Relaxed structures from a DFT study of C on Si's site near the interface of SiO2 on 4H-SiC(1-100)

They can include metastable forms and reference structures, such as a clean host or a free molecule. Learned potentials proposed many of the starting structures, and made any amorphous part.

A periodic cell (C81H4O69Si111), relaxed in HSE06:
265
Lattice="12.3112 0 0 0 10.0772 0 -0.1149 0.7693 25.09" pbc="T T T"
Si 7.526 5.171 0.159
C 4.57 6.963 0.238
C 7.741 7.065 0.196
H 3.052 9.984 0.173
Si 1.51 5.317 0.336
C 4.466 5.262 0.305
C 1.468 7.186 0.274
Si 10.726 5.142 0.364
C 10.723 7.034 0.388
C 5.881 4.628 0.987
Si 6.027 2.694 1.1
Si 3.056 2.809 1.131
C 9.092 4.54 1.12
Si 6.131 7.706 1.079
Si 12.292 2.646 1.156
Si 9.153 2.695 1.218
C 0 4.535 1.175
C 3.166 4.741 1.152
Si 3.049 7.712 1.159
Si 9.188 7.749 1.207
Si 12.261 7.76 1.205
C 3.05 9.591 1.198
C 6.14 9.604 1.184
C 9.172 9.648 1.192
C 12.224 9.639 1.207
Si 1.504 0.186 2.036
Si 4.58 0.181 2.034
C 1.538 2.096 2.018
C 4.535 2.081 2.019
C 7.586 2.093 2.042
Si 7.635 0.179 2.09
Si 10.707 0.187 2.098
C 10.725 2.084 2.061
Si 6.063 5.211 2.861
Si 9.151 5.207 2.905
Si 12.272 5.199 2.946
C 6.134 7.102 2.879
Si 3.061 5.258 2.952
C 3.039 7.136 2.951
C 9.189 7.103 2.954
C 12.271 7.099 2.957
Si 1.506 2.703 3.807
Si 4.558 2.701 3.804
Si 7.626 2.702 3.811
Si 10.725 2.703 3.823
C 1.511 4.593 3.82
C 4.571 4.59 3.823
C 7.613 4.587 3.78
C 10.709 4.59 3.803
Si 1.498 7.747 3.835
Si 4.591 7.75 3.799
Si 7.649 7.731 3.818
Si 10.73 7.729 3.839
C 1.49 9.636 3.82
C 4.581 9.635 3.817
C 7.653 9.622 3.849
C 10.721 9.62 3.853
Si 3.034 0.181 4.702
Si 6.111 0.183 4.711
Si 9.188 0.18 4.729
Si 12.267 0.184 4.715
C 3.029 2.076 4.699
C 6.098 2.075 4.69
C 9.18 2.078 4.7
C 12.268 2.082 4.696
Si 1.497 5.224 5.605
Si 4.576 5.223 5.59
Si 7.638 5.222 5.572
Si 10.72 5.223 5.584
C 1.497 7.119 5.612
C 4.585 7.119 5.581
C 7.654 7.114 5.591
C 10.731 7.113 5.609
Si 3.027 2.702 6.467
Si 6.111 2.701 6.454
Si 9.192 2.703 6.477
Si 12.261 2.705 6.471
C 3.037 4.593 6.492
C 6.107 4.588 6.462
C 9.187 4.592 6.466
C 12.255 4.594 6.481
Si 3.045 7.739 6.485
Si 6.121 7.742 6.474
Si 9.193 7.741 6.488
Si 12.265 7.74 6.5
C 3.032 9.628 6.479
C 6.118 9.629 6.48
C 9.199 9.63 6.499
C 12.267 9.629 6.49
C 1.48 2.077 7.349
C 4.574 2.075 7.319
C 7.651 2.077 7.344
C 10.735 2.087 7.382
Si 1.491 10.26 7.37
Si 4.575 10.257 7.35
Si 7.659 10.261 7.367
Si 10.737 10.265 7.388
Si 6.111 5.223 8.227
Si 9.195 5.226 8.249
C 6.133 7.114 8.241
Si 3.039 5.221 8.277
Si 12.248 5.224 8.269
C 3.049 7.115 8.269
C 9.198 7.119 8.262
C 12.26 7.117 8.283
Si 1.472 2.695 9.117
Si 4.58 2.703 9.07
Si 7.652 2.706 9.11
C 1.473 4.586 9.141
C 7.645 4.593 9.085
Si 1.499 7.741 9.148
Si 4.611 7.73 9.137
Si 7.664 7.747 9.146
C 1.487 9.628 9.149
C 4.584 9.614 9.114
C 7.67 9.632 9.138
Si 10.739 2.711 9.172
C 4.596 4.592 9.157
C 10.715 4.603 9.197
Si 10.718 7.746 9.178
C 10.745 9.636 9.168
C 3.039 2.045 9.899
C 6.098 2.069 9.945
C 9.184 2.078 10.007
Si 3.048 10.226 9.998
Si 6.118 10.263 9.983
Si 9.207 10.273 10.039
C -0.028 2.095 10.097
Si -0.036 10.268 10.08
Si 7.639 5.234 10.83
Si 1.468 5.233 10.909
C 1.505 7.124 10.926
C 4.658 7.113 10.921
C 7.671 7.134 10.929
Si 4.638 5.219 10.967
Si 10.706 5.255 11.007
C 10.699 7.149 10.985
Si 3.024 2.698 11.595
Si 6.057 2.676 11.695
C 3.023 4.586 11.726
C 6.13 9.68 11.748
Si 9.199 2.685 11.777
C 6.198 4.549 11.838
C 9.109 4.563 11.767
Si 3.101 7.696 11.761
Si -0.043 7.758 11.803
Si 6.168 7.807 11.825
C 3.066 9.568 11.778
C 9.214 9.698 11.831
Si -0.024 2.75 11.913
C 12.252 4.646 11.921
Si 9.164 7.821 11.866
C -0.029 9.624 11.88
C 1.605 2.049 12.642
C 4.504 2.093 12.573
C 7.593 2.124 12.619
Si 4.582 10.281 12.634
C 10.724 2.088 12.702
Si 1.564 10.219 12.679
Si 7.639 10.336 12.656
Si 10.755 10.294 12.791
O 8.688 4.946 13.119
O 3.275 6.925 13.212
O 12.217 7.095 13.302
Si 2.982 5.336 13.428
Si 7.147 4.45 13.497
O 6.382 7.515 13.454
O 8.965 7.573 13.497
Si 0.073 5.503 13.613
H 10.655 2.484 13.724
O 2.113 2.527 13.921
O 7.306 2.839 13.855
H 4.621 9.831 14.039
Si 3.753 2.783 14.106
O 1.56 5.252 14.172
O 1.74 9.706 14.206
O 7.603 9.736 14.173
O 3.993 4.406 14.301
Si 7.654 8.111 14.327
O 10.831 9.851 14.372
O 6.628 5.131 14.829
O 11.417 5.085 14.835
O 4.188 2.098 15.475
O 2.809 7.737 15.744
Si 1.781 8.998 15.655
O 7.667 7.847 15.923
Si 11.204 9.433 15.9
O 0.252 8.539 15.956
Si 11.393 4.686 16.404
Si 6.138 5.16 16.365
O 11.077 3.103 16.496
O 5.098 6.401 16.48
O 9.97 8.702 16.612
O 2.315 10.099 16.729
O 11.548 0.628 16.818
Si 4.003 7.521 16.835
Si 4.235 2.844 16.91
O 5.536 3.773 16.935
O 3.018 3.881 17.137
O 10.186 5.457 17.13
O 4.647 9.017 17.085
O 0.506 4.93 17.178
O 7.482 5.258 17.204
Si 8.522 8.36 17.242
Si 11.771 2.038 17.495
O 1.014 2.424 17.706
Si 3.62 10.15 17.701
O 4.224 1.564 17.908
Si 1.593 3.929 17.876
Si 8.828 5.528 18.004
O 7.798 9.631 17.998
O 3.263 7.116 18.224
O 8.686 7.136 18.326
O 11.157 2.159 18.975
O 8.89 4.359 19.144
O 3.208 9.613 19.174
O 1.871 4.306 19.422
Si 8.044 10.195 19.534
Si 3.353 8.039 19.554
O 9.619 9.796 19.653
O 7.935 1.779 19.817
O 4.838 7.799 20.13
Si 8.604 3.25 20.323
O 11.728 8.184 20.367
O 2.112 7.655 20.488
O 7.033 9.309 20.51
Si 11.365 2.195 20.58
Si 10.703 9.394 20.776
Si 1.302 4.365 20.935
O 11.559 0.665 21.092
O 9.974 2.841 21.09
O 0.294 3.099 21.104
O 0.458 5.753 21.069
Si 0.643 7.365 21.086
Si 6.123 8.044 21.07
O 6.956 6.654 21.197
O 7.817 4.17 21.44
O 2.568 4.277 22.006
O 9.704 8.973 21.968
Si 7.803 5.64 22.153
O 9.231 6.43 22.37
O 5.477 8.213 22.54
O 0.616 7.899 22.596
Si 9.37 7.892 23.086
O 2.939 8.88 23.172
Si 2.837 4.611 23.583
O 7.279 5.462 23.688
Si 4.473 8.746 23.663
Si 1.4 8.775 23.681
O 0.772 10.292 23.713
O 4.976 10.313 23.806
O 7.624 0.879 23.886
O 10.481 0.864 23.917
O 1.499 5.467 23.927
O 7.991 8.243 23.919
H 10.674 5.496 24.044
O 4.154 5.55 24.043
O 10.636 8.112 24.076
Si 6.142 1.044 24.579
Si 11.975 1.029 24.578
Si 9.05 1.198 24.616
O 2.907 3.305 24.577
O 5.885 2.654 24.745
O -0.094 2.646 24.771
O 9.056 2.819 24.811

A periodic cell (C81H4O69Si111, charge -1, net moment 1 μB), relaxed in HSE06:
265
Lattice="12.3112 0 0 0 10.0772 0 -0.1149 0.7693 25.09" pbc="T T T"
Si 7.563 5.191 0.201
C 7.775 7.082 0.236
H 3.1 10.007 0.186
Si 1.627 5.311 0.275
C 4.639 6.973 0.334
C 1.527 7.193 0.271
Si 10.79 5.154 0.369
C 10.764 7.046 0.383
C 4.618 5.429 0.715
Si 6.073 2.725 1.115
Si 3.122 2.852 1.068
C 9.149 4.559 1.139
C 5.954 4.672 1.084
Si 6.186 7.751 1.131
Si 0.043 2.668 1.15
Si 9.206 2.715 1.229
C 0.078 4.554 1.164
C 3.259 4.776 1.168
Si 3.091 7.739 1.18
Si 0.004 7.766 1.19
Si 9.236 7.764 1.22
C 3.097 9.615 1.212
C 6.196 9.636 1.222
C 9.222 9.666 1.207
C 12.277 9.651 1.209
Si 1.554 0.217 2.035
Si 4.625 0.212 2.044
C 1.599 2.126 2.014
C 4.579 2.108 2.024
Si 7.69 0.21 2.109
Si 10.762 0.204 2.1
C 7.64 2.122 2.061
C 10.781 2.102 2.068
Si 0.019 5.212 2.936
Si 6.128 5.234 2.916
Si 9.202 5.223 2.921
C 6.185 7.126 2.923
Si 3.102 5.273 2.964
C 0.003 7.114 2.955
C 9.234 7.12 2.972
C 3.078 7.154 2.972
Si 1.554 2.722 3.801
Si 4.599 2.723 3.804
Si 7.675 2.724 3.827
Si 10.775 2.72 3.826
C 1.551 4.61 3.842
C 4.615 4.61 3.847
C 7.676 4.607 3.826
C 10.763 4.607 3.811
Si 10.778 7.745 3.841
Si 1.537 7.765 3.838
Si 4.631 7.769 3.812
Si 7.697 7.753 3.839
C 1.532 9.656 3.826
C 4.623 9.656 3.831
C 7.702 9.644 3.869
C 10.768 9.636 3.861
Si 0.001 0.202 4.719
Si 3.074 0.2 4.706
Si 6.153 0.203 4.718
Si 9.237 0.199 4.738
C 0.004 2.098 4.704
C 3.072 2.093 4.708
C 6.141 2.094 4.7
C 9.231 2.095 4.714
Si 1.533 5.239 5.613
Si 4.612 5.239 5.603
Si 7.686 5.239 5.597
Si 10.764 5.237 5.589
C 1.531 7.135 5.622
C 4.62 7.135 5.599
C 7.695 7.132 5.614
C 10.77 7.128 5.618
Si -0.01 2.719 6.474
Si 3.064 2.717 6.47
Si 6.148 2.717 6.46
Si 9.234 2.718 6.485
C -0.019 4.608 6.497
C 3.072 4.608 6.508
C 6.146 4.604 6.48
C 9.233 4.607 6.487
Si -0.01 7.754 6.506
Si 3.078 7.753 6.491
Si 6.157 7.757 6.485
Si 9.234 7.756 6.497
C -0.007 9.643 6.499
C 3.067 9.642 6.489
C 6.154 9.644 6.492
C 9.239 9.645 6.51
C 4.61 2.089 7.329
C 1.517 2.09 7.358
C 7.689 2.091 7.353
C 10.774 2.1 7.393
Si 1.527 10.273 7.375
Si 4.609 10.271 7.356
Si 7.695 10.275 7.371
Si 10.775 10.278 7.394
Si 6.142 5.234 8.24
Si -0.033 5.235 8.278
Si 3.069 5.232 8.286
Si 9.229 5.238 8.261
C -0.022 7.128 8.293
C 3.077 7.126 8.279
C 6.162 7.126 8.255
C 9.23 7.131 8.274
Si 1.503 2.705 9.122
Si 4.61 2.713 9.076
Si 7.683 2.717 9.117
C 7.676 4.604 9.1
Si 4.637 7.739 9.145
C 4.612 9.624 9.124
C 7.699 9.642 9.144
Si 10.77 2.722 9.178
C 1.503 4.596 9.151
C 4.624 4.602 9.172
C 10.745 4.613 9.212
Si 1.528 7.751 9.155
Si 7.693 7.757 9.151
Si 10.748 7.757 9.184
C 1.517 9.638 9.157
C 10.775 9.647 9.175
C 3.069 2.053 9.907
C 6.127 2.077 9.953
C 9.214 2.088 10.017
Si 3.075 10.233 10.006
Si 6.146 10.272 9.987
Si 9.233 10.283 10.039
C 0.001 2.104 10.103
Si -0.007 10.277 10.081
Si 7.661 5.24 10.843
Si 1.491 5.24 10.914
C 1.529 7.131 10.933
C 4.677 7.118 10.931
C 7.693 7.139 10.934
Si 4.659 5.225 10.979
Si 10.726 5.262 11.016
C 10.722 7.156 10.992
Si 3.047 2.704 11.602
Si 6.08 2.68 11.703
C 3.042 4.591 11.739
Si 9.222 2.691 11.787
C 9.128 4.57 11.786
Si 3.121 7.699 11.772
Si -0.02 7.765 11.806
Si 6.187 7.81 11.824
C 3.086 9.572 11.791
C 6.15 9.684 11.754
C 9.232 9.701 11.827
Si -0.003 2.755 11.915
C 6.218 4.552 11.85
C -0.038 4.652 11.924
Si 9.184 7.826 11.866
C -0.008 9.63 11.878
C 1.624 2.055 12.641
C 4.525 2.098 12.584
C 7.615 2.124 12.627
Si 4.604 10.285 12.642
C 10.748 2.088 12.708
Si 1.579 10.226 12.684
Si 7.66 10.335 12.66
Si 10.769 10.292 12.78
O 8.699 4.944 13.141
O 3.285 6.923 13.223
O 12.241 7.104 13.304
Si 2.985 5.335 13.442
Si 7.157 4.445 13.514
O 6.393 7.506 13.45
O 8.977 7.57 13.495
Si 0.078 5.509 13.611
H 10.683 2.476 13.733
O 2.124 2.531 13.922
O 7.325 2.833 13.866
H 4.646 9.835 14.048
Si 3.763 2.78 14.117
O 1.56 5.25 14.183
O 1.726 9.724 14.217
O 7.619 9.727 14.174
O 3.994 4.404 14.318
Si 7.663 8.1 14.323
O 10.805 9.809 14.344
O 6.616 5.101 14.849
O 11.371 5.097 14.793
O 4.178 2.081 15.484
O 2.775 7.743 15.736
Si 1.746 9.001 15.66
O 7.654 7.813 15.91
O 0.222 8.511 15.936
Si 11.171 9.397 15.873
O 10.997 3.076 16.404
Si 11.303 4.664 16.352
Si 6.068 5.157 16.368
O 5.05 6.415 16.433
O 9.944 8.675 16.603
O 11.52 0.613 16.744
Si 3.964 7.527 16.831
O 2.26 10.091 16.753
Si 4.152 2.829 16.922
O 5.426 3.796 16.956
O 2.887 3.811 17.1
O 0.409 4.913 17.12
O 10.078 5.397 17.087
O 4.602 9.023 17.085
O 7.38 5.263 17.247
Si 8.493 8.334 17.238
Si 11.633 2.019 17.452
Si 3.567 10.135 17.727
O 0.849 2.425 17.771
O 4.155 1.556 17.926
Si 1.473 3.919 17.862
Si 8.752 5.499 18.012
O 7.74 9.602 17.958
O 3.235 7.1 18.211
O 8.661 7.113 18.321
O 10.877 2.067 18.865
O 8.799 4.328 19.148
O 3.169 9.577 19.19
O 1.744 4.369 19.374
Si 7.943 10.164 19.508
Si 3.292 7.995 19.567
O 9.51 9.745 19.651
O 7.784 1.748 19.768
O 4.759 7.747 20.169
Si 8.454 3.212 20.316
O 2.011 7.614 20.434
O 11.635 8.136 20.39
Si 11.161 2.122 20.465
O 6.939 9.269 20.461
Si 10.61 9.348 20.765
O 0.031 3.107 20.861
Si 1.107 4.31 20.873
O 11.471 10.704 21.007
O 9.79 2.713 21.072
O 0.335 5.736 21.082
Si 0.572 7.333 21.101
Si 6.067 7.997 21.075
O 6.929 6.629 21.187
O 7.725 4.15 21.451
O 2.212 3.943 21.963
O 9.632 8.967 21.982
Si 7.737 5.62 22.181
O 9.181 6.414 22.374
O 0.627 7.921 22.591
O 5.52 8.223 22.561
Si 9.339 7.87 23.098
O 4.191 5.346 23.182
O 2.99 8.865 23.193
Si 2.885 4.549 23.348
O 7.295 5.463 23.741
Si 4.517 8.695 23.703
Si 1.445 8.771 23.676
O 0.81 10.291 23.708
O 7.665 0.888 23.906
O 10.523 0.867 23.924
O 1.581 5.46 23.888
O 5.023 10.273 23.871
O 7.986 8.25 23.952
H 10.708 5.501 24.05
O 10.626 8.099 24.064
Si 6.181 1.05 24.605
Si 12.024 1.038 24.576
Si 9.094 1.21 24.626
O 2.941 3.335 24.552
O -0.058 2.654 24.774
O 5.94 2.66 24.775
O 9.105 2.831 24.826

A periodic cell (C81H4O69Si111, charge -1, net moment 1 μB), relaxed in HSE06:
265
Lattice="12.3112 0 0 0 10.0772 0 -0.1149 0.7693 25.09" pbc="T T T"
C 4.595 7.413 0.145
Si 7.487 5.18 0.173
C 7.729 7.077 0.2
C 1.509 7.194 0.249
H 3.014 10.04 0.219
Si 1.57 5.311 0.325
C 4.473 4.653 0.397
Si 10.731 5.144 0.361
C 10.733 7.034 0.375
C 5.887 4.53 1.033
Si 6.103 7.792 1.016
C 9.088 4.551 1.123
Si 3.116 7.78 1.101
Si 3.01 2.709 1.177
Si 6.071 2.661 1.171
Si 9.161 2.708 1.237
Si 12.288 2.653 1.173
C 0.018 4.541 1.164
C 3.158 4.592 1.18
Si 9.19 7.748 1.195
Si 12.287 7.751 1.177
C 9.183 9.649 1.195
C 12.219 9.631 1.212
C 3.005 9.653 1.247
C 6.177 9.686 1.172
Si 4.585 0.179 2.032
C 4.54 2.062 2.046
Si 1.474 0.189 2.067
Si 7.656 0.196 2.095
Si 10.709 0.185 2.1
C 1.489 2.07 2.07
C 7.631 2.087 2.088
C 10.727 2.087 2.077
Si 6.06 5.22 2.849
C 6.133 7.117 2.844
Si 3.071 5.24 2.932
Si 9.153 5.212 2.902
Si 12.284 5.199 2.935
C 3.057 7.126 2.911
C 12.28 7.097 2.943
C 9.195 7.106 2.95
Si 1.498 2.702 3.825
Si 4.561 2.698 3.809
Si 7.639 2.708 3.83
Si 10.73 2.704 3.832
C 1.515 4.592 3.825
C 4.577 4.589 3.83
C 7.614 4.595 3.785
C 10.716 4.591 3.803
Si 1.518 7.734 3.81
Si 4.597 7.74 3.773
Si 7.643 7.73 3.796
Si 10.739 7.729 3.826
C 1.486 9.622 3.841
C 4.588 9.626 3.82
C 7.659 9.62 3.852
C 10.725 9.62 3.86
Si 3.039 0.174 4.696
Si 6.115 0.179 4.705
Si 9.191 0.179 4.729
Si 12.269 0.179 4.723
C 3.03 2.072 4.709
C 6.105 2.074 4.7
C 9.189 2.079 4.72
C 12.266 2.078 4.718
Si 1.503 5.223 5.6
Si 4.579 5.224 5.585
Si 7.641 5.225 5.567
Si 10.726 5.224 5.578
C 1.505 7.115 5.605
C 4.59 7.117 5.576
C 7.657 7.116 5.585
C 10.738 7.113 5.605
Si 3.031 2.7 6.468
Si 6.115 2.7 6.455
Si 9.199 2.704 6.484
Si 12.263 2.704 6.479
C 3.041 4.591 6.496
C 6.112 4.588 6.466
C 9.192 4.594 6.469
C 12.26 4.594 6.486
Si 3.051 7.737 6.474
Si 6.124 7.741 6.465
Si 9.197 7.74 6.478
Si 12.273 7.738 6.491
C 3.037 9.626 6.482
C 6.123 9.628 6.483
C 9.204 9.629 6.503
C 12.269 9.626 6.501
C 4.578 2.074 7.325
Si 4.58 10.256 7.347
C 1.484 2.076 7.357
C 7.655 2.077 7.352
C 10.739 2.087 7.396
Si 1.496 10.258 7.368
Si 7.663 10.261 7.364
Si 10.74 10.264 7.39
Si 6.115 5.223 8.224
Si 9.2 5.227 8.246
C 6.138 7.115 8.24
Si 3.043 5.22 8.274
Si 12.253 5.224 8.267
C 3.053 7.115 8.269
C 9.203 7.12 8.261
C 12.265 7.116 8.283
Si 1.477 2.695 9.118
Si 4.585 2.703 9.07
Si 7.656 2.706 9.111
C 1.478 4.586 9.144
C 7.65 4.594 9.088
Si 1.505 7.74 9.145
Si 4.615 7.73 9.133
Si 7.668 7.747 9.141
C 4.589 9.614 9.116
C 7.675 9.633 9.141
Si 10.743 2.712 9.176
C 4.601 4.593 9.161
C 10.719 4.604 9.201
Si 10.723 7.746 9.173
C 1.492 9.627 9.152
C 10.749 9.636 9.173
C 3.044 2.045 9.904
C 6.102 2.069 9.949
C 9.188 2.079 10.013
Si 3.053 10.225 9.996
Si 6.122 10.263 9.981
Si 9.211 10.274 10.038
C -0.023 2.096 10.104
Si -0.031 10.268 10.078
Si 7.643 5.235 10.829
Si 1.472 5.234 10.907
C 1.51 7.125 10.927
C 4.662 7.114 10.922
C 7.676 7.134 10.929
Si 4.643 5.22 10.965
Si 10.71 5.256 11.006
C 10.704 7.15 10.985
Si 3.029 2.699 11.597
Si 6.062 2.677 11.696
C 3.027 4.587 11.728
C 6.134 9.681 11.75
Si 9.203 2.686 11.779
C 6.202 4.55 11.841
C 9.113 4.565 11.77
Si 3.106 7.696 11.759
Si -0.038 7.759 11.802
Si 6.172 7.807 11.822
C 3.071 9.569 11.78
C 9.219 9.698 11.832
Si -0.019 2.751 11.914
C -0.055 4.647 11.924
Si 9.169 7.821 11.862
C -0.024 9.624 11.881
C 1.61 2.051 12.644
C 4.509 2.095 12.577
C 7.597 2.125 12.622
Si 4.587 10.282 12.634
C 10.729 2.089 12.704
Si 1.569 10.222 12.677
Si 7.644 10.336 12.655
Si 10.76 10.295 12.788
O 8.692 4.944 13.124
O 3.279 6.927 13.213
O 12.221 7.096 13.303
Si 2.986 5.338 13.427
Si 7.151 4.449 13.499
O 6.387 7.514 13.453
O 8.97 7.573 13.495
Si 0.078 5.504 13.612
H 10.661 2.482 13.727
O 2.117 2.527 13.925
O 7.311 2.839 13.86
H 4.628 9.834 14.041
Si 3.756 2.785 14.108
O 1.565 5.254 14.174
O 1.742 9.715 14.207
O 7.608 9.736 14.172
O 3.995 4.409 14.304
Si 7.659 8.111 14.324
O 10.836 9.852 14.369
O 6.632 5.127 14.834
O 11.422 5.086 14.836
O 4.19 2.105 15.48
O 2.814 7.749 15.742
Si 1.786 9.009 15.655
O 7.671 7.846 15.918
Si 11.208 9.434 15.896
O 0.259 8.547 15.957
Si 11.385 4.688 16.404
Si 6.133 5.169 16.366
O 11.065 3.105 16.492
O 5.099 6.415 16.466
O 9.979 8.689 16.599
O 2.318 10.112 16.727
O 11.537 0.631 16.814
Si 4.007 7.533 16.835
Si 4.225 2.85 16.916
O 5.519 3.79 16.942
O 2.996 3.873 17.14
O 10.174 5.464 17.116
O 4.649 9.03 17.083
O 0.493 4.928 17.189
O 7.471 5.267 17.213
Si 8.527 8.369 17.234
Si 11.746 2.04 17.501
O 0.989 2.422 17.724
Si 3.618 10.156 17.706
O 4.221 1.571 17.913
Si 1.577 3.924 17.892
Si 8.824 5.54 18.005
O 7.816 9.657 17.964
O 3.269 7.123 18.218
O 8.686 7.148 18.321
O 11.113 2.158 18.97
O 8.896 4.375 19.141
O 3.199 9.614 19.171
O 1.86 4.298 19.435
Si 8.048 10.213 19.511
Si 3.35 8.04 19.559
O 9.617 9.794 19.638
O 7.933 1.8 19.788
O 4.833 7.803 20.129
Si 8.581 3.271 20.324
O 11.716 8.165 20.383
O 2.095 7.639 20.459
O 7.028 9.334 20.458
Si 11.325 2.186 20.579
Si 10.688 9.38 20.777
Si 1.285 4.336 20.953
O 11.536 0.658 21.08
O 9.942 2.844 21.097
O 0.253 3.09 21.086
O 0.47 5.739 21.097
Si 0.644 7.356 21.102
Si 6.098 8.114 21.09
O 6.909 6.708 21.254
O 7.783 4.206 21.417
O 2.533 4.153 22.022
O 9.678 8.969 21.957
Si 7.768 5.667 22.167
O 9.214 6.43 22.355
O 5.462 8.441 22.51
O 0.648 7.907 22.599
Si 9.354 7.889 23.085
O 2.929 9.059 23.088
Si 2.807 4.444 23.61
O 7.265 5.468 23.699
Si 1.437 8.817 23.664
Si 4.464 9.02 23.651
O 0.742 10.307 23.706
O 4.977 10.605 23.669
O 7.647 0.912 23.875
O 10.481 0.873 23.916
O 1.56 5.439 23.92
O 7.981 8.236 23.911
H 10.667 5.488 24.043
O 4.206 5.222 24.112
O 10.631 8.104 24.058
Si 11.969 1.036 24.591
Si 6.163 1.141 24.558
Si 9.059 1.21 24.626
O 2.776 3.16 24.629
O -0.112 2.654 24.789
O 5.968 2.747 24.769
O 9.074 2.83 24.833
